DFT results

G0W0 from r²SCAN, before the exciton predicts that Na3SbO (Cmc21) has a computed fundamental gap from G0W0 without electron–hole interaction of 2.00 eV.